| Crystal | Symmetry | Case | Functional | Remark | Result | lab value |
|---|---|---|---|---|---|---|
| zinc-blende HgSe | F-43m | +4.5% biaxial strain in the (001) plane, other dimensions held | MACE-MPA-0 (machine-learned potential) | - | lowest optical phonon frequency at Γ (imaginary shown as negative) 79.03 cm-1 | - |
| β-NaS | - | under biaxial strain of +2% in the (0001) plane | CHGNet 0.3.0 (machine-learned potential) | - | strain energy 1.822 meV per atom; direction-averaged in-plane stress σip (positive for tension) 0.643 GPa | - |
| CdHgH2F2 | Cmmm | - | vdW-DF-C09 | - | calculated energy band gap 0.00 eV | - |
| trigonal NaSbTe2 | #156 | - | DFT (PBE) | doubtful: it includes the strain energy of another functional's geometry | ΔEf -0.33 eV atom⁻¹ | - |
| cubic Be15Nb6Ni8 | #225 | - | DFT (PBE) | - | unit cell dimension a 10.71 Å | a = 10.73 Å (G phase, Mg6Cu16Si7 type) |
| cubic Eu12Fe6Au | #204 | - | PBE+U | - | largest local magnetic moment (spin contribution) 6.830 μ_B | - |
| CrTiCN | Cm | -1.5% biaxial strain in the (001) plane | DFT (PBEsol) | - | density of states within about 0.4 eV of the Fermi energy 0.432 states/eV per atom; largest local magnetic moment (spin contribution) 1.630 μ_B; strain energy 8.144 meV per atom; direction-averaged in-plane stress σip (positive for tension) -9.588 GPa | - |
| tetragonal WSe3 | #130 | under biaxial strain of -1.5% in the (001) plane, other dimensions fixed | PBE+D3(BJ) | - | strain energy 7.016 meV per atom; direction-averaged in-plane stress σip (positive for tension) -2.624 GPa | - |